First-principles data

We ran transition-state theory on HSE06-D3(BJ)//r²SCAN+rVV10 on the reaction C8H17S* + H2O → OctSH + OH* at a full inhibitor layer of 1-octanethiol (bound by OctSH + OH* → C8H17S* + H2O; 4.2 per nm²) on a-HfO₂ with an OH site density of 6.7 sites/nm² (1.19 nm² cell, gas at 10 Pa) (remark: r2SCAN+rVV10 missed its lab check on layers' densities and losses; one patch of a glass that a learned potential made; the loss may only thin the layer) and found that its log10 of the net turnover frequency in s⁻¹ at 150 °C, neglecting competing reactions is 1.9, its log10 of the net turnover frequency in s⁻¹ at 250 °C, neglecting competing reactions is 1.9, its log10 of the net turnover frequency in s⁻¹ at 350 °C, neglecting competing reactions is 1.7 and its log10 of the net turnover frequency in s⁻¹ at 450 °C, neglecting competing reactions is 1.5.

When the reaction RuO4 → RuO3* + O* at a full inhibitor layer of 1-octanethiol (bound by OctSH → C8H17S* + ½ H2; 5.6 per nm²), less one molecule per cell, on clean TiN(100) (1.78 nm² cell) is calculated with r²SCAN+rVV10 (remark: not checked against measurements; the reference layer relaxed to a lower form), the reaction energy from the separated reactants to the adsorbed products is -5.28 eV.

When the reaction Al(iBu)3 → Al(iBu)2* + iBu* (Al(iBu)3 = triisobutylaluminium) at a full inhibitor layer of butanethiol (bound by BuSH → C4H9S* + ½ H2; 5.7 per nm²) on clean Ru(0001) surface (1.57 nm² cell) is calculated with optB88-vdW//r²SCAN+rVV10 (remark: not checked against measurements; a surface atom is drawn up, over an unknown barrier; the top may be a constrained point on the way into the layer), the apparent activation energy relative to the separated reactants is 6.38 eV.

When the reaction [C5H14NSi]* + Al(iBu)3 → iBu* + [C5H14NSi]Al(iBu)2* (Al(iBu)3 = triisobutylaluminium) at a full inhibitor layer of (dimethylamino)trimethylsilane (bound by SiMe3(NMe2) → SiC5H14N* + ½ H2; 2.0 per nm²) on clean W(110) surface (1.48 nm² cell) is calculated with r²SCAN+rVV10, the net Bader charge of the reacting W atom at the TS is 0.17 e, the net Bader charge of the reacting N atom at the TS is -1.59 e, the net Bader charge of the reacting Al atom at the TS is 2.26 e and the net Bader charge of the reacting C atom at the TS is -0.44 e.

We ran r²SCAN+rVV10 on the reaction RuCpEt(CO)2 → Ru(C5H5)Et(CO)* + CO (RuCpEt(CO)2 = dicarbonyl(cyclopentadienyl)(ethyl)ruthenium) at a full inhibitor layer of bis(dimethylamino)dimethylsilane (bound by SiMe2(NMe2)2 + H* → SiC4H12N* + C2H7N; 2.1 per nm²), less one molecule per cell, on a-SiO₂ with an OH site density of 4.1 sites/nm² (1.45 nm² cell) (remark: not checked against measurements; from a constrained structure, not a true saddle; one patch of a glass that a learned potential made; the reference layer relaxed to a lower form; the slab has a lower form) and found that its apparent activation energy relative to the separated reactants is 1.91 eV, its ΔE‡ (from the adsorbed state) is 2.68 eV and its change in transition-state energy on inhibition, inhibited minus uninhibited, most favourable site on each surface is 0.57 eV.